Relaxed structures from a DFT study of the gas-phase ligand exchange TiF4 + SiCl(CH3)3 → TiClF3 + SiF(CH3)3

They can include metastable forms and fragments. Learned potentials proposed many of the starting structures.

The products' complex (3 C, 1 Cl, 4 F, 9 H, 1 Si and 1 Ti atoms, singlet), relaxed in ωB97X-D3(BJ):
19
pbc="F F F"
Ti 2.247 1.142 1.531
F 3.782 1.871 1.91
F 2.804 -0.32 0.736
F 0.252 0.103 1.092
F 1.586 0.983 3.141
C -1.36 -1.987 0.213
H -1.997 -1.906 1.107
H -1.979 -2.374 -0.612
H -0.569 -2.725 0.418
Si -0.635 -0.344 -0.244
C -1.916 0.976 -0.456
H -2.574 0.733 -1.306
H -2.543 1.067 0.444
H -1.447 1.952 -0.652
C 0.553 -0.452 -1.659
H 1.354 -1.178 -1.451
H 0.019 -0.78 -2.566
H 1.016 0.523 -1.871
Cl 1.406 2.717 0.223
